According to GLLB-SC, Sn2S3Se in Imm2 (remark: doubtful) has a hole effective mass (harmonic mean over directions) of 0.638 m₀.

At the PBE level, SrFe3NiB in P6/mmm shows a ΔEf of 0.06 eV/atom.